- GaZn$_{3}$Ni$_{4}$Mn$_{4}$Nb$_{4}$ [P$\bar{4}$3m, cubic]: r²SCAN Poisson's ratio (Hill) 0.334, aggregate compressional wave velocity V$_{P}$ 5.900 km/s, speed of sound (shear waves, polycrystal) 2.945 km/s, elastic-constant Debye temperature T$_{D}$ 417.9 K
- Cd4Be3S6Se [R3m]: PBEsol effective mass of electrons 0.21 m0
- YScN2 [C2], +2% biaxial strain in the (010) plane: SCAN theoretical band gap 0.43 eV
- BeMg3Te4 [P-4m2]: r²SCAN hole eff. mass (directional harmonic avg.) 0.456 m0
- MgCoAu2B [P4/mmm]: PBEsol wavenumber of the lowest-lying optical phonon at the Brillouin zone centre (negative if imaginary) -55.71 cm^-1
- InZr$_{2}$N [P6$_{3}$/mmc, hexagonal], uniaxial strain ∥ [0001]: +1%, transverse dimensions constant: MGGAC near-Fermi-level density of states (DOS, window half-width ≈ 0.2 eV) 0.402 states/eV per atom
- PdNb$_{5}$ [P4/mmm, tetragonal]: PET-OMAD-S (machine-learned potential) volume 17.1 Å^3/atom
- Al$_{4}$B$_{3}$N$_{6}$P [R3m, rhombohedral]: LDA (remark: doubtful: the gap is so narrow that the bands may be crossed or inverted) theoretical minimum direct band gap 1.874 eV
- NiFe$_{2}$W [P4/mmm, tetragonal]: r²SCAN elastic stiffness constant C$_{12}$ 263.6 GPa, elastic stiffness constant C$_{13}$ 176.2 GPa, elastic stiffness constant C$_{33}$ 286.5 GPa, elastic stiffness constant C$_{44}$ 179.6 GPa, largest local magnetic moment (spin contribution) 1.726 μ_B, orbital magnetic moment of the most magnetic element 0.042 μ_B
- C$_{2}$H$_{7}$N$_{3}$Se$_{2}$ [P$\bar{1}$, triclinic]: HSE06+D3(BJ) effective mass of electrons 1.53 m0
- TiAg$_{2}$S$_{3}$ [Cc, monoclinic]: PET-OMat-S (machine-learned potential) isotropic shear modulus μ (Hill approximation) 10.74 GPa, Hill Young's modulus E$_{H}$ 30.16 GPa, Poisson's ratio (Hill) 0.404, aggregate compressional wave velocity V$_{P}$ 3.921 km/s, speed of sound (shear waves, polycrystal) 1.576 km/s, elastic-constant Debye temperature T$_{D}$ 186.8 K
- CaBa$_{2}$Se$_{2}$F$_{2}$ [P$\bar{4}$m2, tetragonal]: SevenNet-0+D3(BJ) (machine-learned potential) (remark: without LO-TO splitting) top zone-centre optical mode 314 cm^-1